Calculated properties

the Mo Σ17(410) GB (configuration 2) with interstitial O in position 1 was studied in PET-MAD (a learned potential), where its segregation energy per point defect equals -2.23 eV, its grain-boundary energy γ_GB equals 1.20 J m⁻² and its excess volume equals 0.310 angstrom.

Within PET-MAD (a learned potential), a Σ3(112) grain boundary in Mo with S in hole 1 and C in hole 2, in a 2-fold cell is found to have a segregation energy per point defect of -0.608 eV, a grain-boundary energy γ_GB of -0.214 J m⁻² and an excess volume of 0.871 angstrom.

Within r2SCAN (relaxing), the Ru (10-11) GB with C interstitials at sites 1 and 2 is found to have a segregation energy per point defect of -0.431 eV, an excess volume of 0.989 angstrom and a RA product of 1.465 fΩ m².

a Σ3(111) grain boundary in Co with B in hole 1 was studied in PET-OMATPES (a learned potential), where its segregation energy per point defect equals -0.861 eV, its grain-boundary energy γ_GB equals -2.46 J m⁻² and its excess volume equals 0.768 angstrom.

a Σ13(320) grain boundary in copper with sulfur replacing the host atoms at the expanded site and the compressed site was studied in PET-MAD (a learned potential), where its segregation energy per point defect equals -0.464 eV and its excess volume equals 1.67 angstrom.

a Σ13(320) grain boundary in Mo with C in hole 2 and C in hole 3 and C for its tight atom was studied in PET-MAD (a learned potential), where its segregation energy per point defect equals -1.60 eV, its grain-boundary energy γ_GB equals -0.459 J m⁻² and its excess volume equals 0.509 angstrom.

a Σ9(221) grain boundary in Cu with O at interstitial sites 1 and 2 and substitutional O at the tight site was studied in r2SCAN (relaxing), where its segregation energy per point defect equals -0.86 eV, its grain-boundary energy γ_GB equals -1.28 J m⁻² and its excess volume equals 1.51 angstrom.

a (11-22) grain boundary in Ru with S at interstitial site 1 and a vacancy at the expanded site was studied in PET-MAD (a learned potential), where its segregation energy per point defect equals -1.34 eV, its grain-boundary energy γ_GB equals 0.252 J m⁻² and its excess volume equals 0.740 angstrom.

Within r²SCAN, a Σ27(552) grain boundary in Mo with S at interstitial site 1 is found to have a segregation energy per point defect of -2.67 eV, a grain-boundary energy γ_GB of 1.09 J m⁻², an excess volume of 0.569 angstrom and a RA product of 0.8618 fΩ m².

Within PET-MAD (a learned potential), the second configuration of the Cu Σ5(100) twist GB with one compressed-site vacancy per 2× supercell is found to have a segregation energy per point defect of -0.211 eV, a grain-boundary energy γ_GB of 1.29 J m⁻² and an excess volume of 0.510 angstrom.

a Σ11(113) grain boundary in Cu with C in hole 1 and C for its roomy atom and its tight atom taken out, in a 3-fold cell was studied in PET-MAD (a learned potential), where its segregation energy per point defect equals -0.658 eV, its grain-boundary energy γ_GB equals -0.0546 J m⁻² and its excess volume equals 0.772 angstrom.

Within PET-MAD (a learned potential), a Σ3 twist (110) grain boundary in Mo with its roomy atom taken out is found to have a segregation energy per point defect of -0.265 eV, a grain-boundary energy γ_GB of 2.46 J m⁻² and an excess volume of 0.533 angstrom.